Calculated properties

SrMnSbF in P4/nmm was studied in r2SCAN meta-GGA, where its calculated band gap Eg equals 0.89 eV. triclinic Cu4Ga3AlSe8 in P1, No. 1 was studied in r2SCAN meta-GGA, where its band-gap shift per unit pressure equals 66.7 meV/GPa, its calculated dE_g/d ln V equals -4.69 eV and its B equals 70.4 GPa. monoclinic Sr3In2P4 in C2/c, No. 15 was studied in r²SCAN+rVV10, where its band-gap shift per unit pressure equals -11.9 meV/GPa, its calculated dE_g/d ln V equals 0.60 eV and its B equals 50.2 GPa. hexagonal HfPtIn in P-62c, No. 190 was studied in r2SCAN meta-GGA, where its average atomic basin volume of hafnium from Bader analysis equals 14.4 Å³, its average atomic basin volume of platinum from Bader analysis equals 24.7 Å³ and its average atomic basin volume of indium from Bader analysis equals 18.3 Å³. tetragonal Ba3Zr2S7 in P4_2/mnm, No. 136 was studied in r²SCAN+rVV10, where its occupation n_5p per Ba atom equals 6.0, its DOS-weighted average of E − E_VBM over occupied Ba 5p states equals -12.16 eV, its occupation n_4d per Zr atom equals 2.7, its occupation n_3p per S atom equals 5.0 and its DOS-weighted average of E − E_VBM over occupied S 3p states equals -1.86 eV. Fe13O14 in R-3 was studied in r²SCAN+U, where its average atomic basin volume of iron from Bader analysis equals 8.9 Å³ and its average atomic basin volume of oxygen from Bader analysis equals 11.7 Å³. BaZn12 in I4/mmm was studied in r2SCAN meta-GGA, where its Zn–Zn nearest-neighbor distance equals 2.57 Å and its Ba–Zn nearest-neighbor distance equals 3.29 Å. orthorhombic Hf3TiSb2 in Immm, No. 71 was studied in r2SCAN meta-GGA, where its magnitude of the spin contribution to the titanium magnetic moment in the presence of SOC equals 0.76 Bohr magnetons. RbNi(SO3)2 in R-3 was studied in r²SCAN+U, where its net spin moment equals 0.10 μB per atom. Within r2SCAN meta-GGA, tetragonal Ta2Ru3In in P4/mmm, No. 123 is found to have a Ta-5d N(EF) per eV per Ta atom of 0.59, a Ru-4d N(EF) per eV per Ru atom of 0.52, an In-5s N(EF) per eV per In atom of 0.035 and an In-5p N(EF) per eV per In atom of 0.050. Within r²SCAN+U, BiCrO3 in R-3c is found to have a convex hull distance ΔE_hull of 48 meV per atom, a ρ of 8.86 g/cm³ and a formation energy E_f calculated with spin–orbit coupling (SOC) of -1.728 eV/atom. Experimentally, BiCrO3 (perovskite, C2/c) has a density of 8.715 g/cm³ (from unit-cell volume). Within r²SCAN+rVV10, tetragonal Li2BaSiSe4 in I-42m, No. 121 is found to have a hole effective mass in the ab plane of 0.70 mₑ and a hole mass parallel to the c-axis of 1.1 mₑ. hexagonal CaAg6Al4 in P-6m2, No. 187 was studied in r2SCAN meta-GGA, where its real dielectric function ε1(633 nm) equals -13 and its ε″(633 nm) equals 13. MgSi2 in R-3m was studied in r2SCAN meta-GGA, where its Si-3p N(EF) per eV per Si atom equals 0.18. Within r²SCAN+rVV10 shifted to the HSE06 gap, orthorhombic Cd(BrO3)2·2H2O in P2_12_12_1, No. 19 is found to have a photon energy at which the direct absorption coefficient reaches 1 μm⁻¹ of 5.92 eV, a calculated absorption threshold measured from the band-gap energy of 0.03 eV, a photon energy at which the direct absorption coefficient reaches 10 μm⁻¹ of 6.14 eV, a linear absorption coefficient (direct transitions, 589 nm) of 0.00 per μm and a maximum theoretical PV efficiency for a 0.5-micrometer-thick absorber (direct absorption only) of 0.0 %. orthorhombic Ba2Sr3Mg3 in Immm, No. 71 was studied in r2SCAN meta-GGA, where its E_f equals 0.00 eV/atom.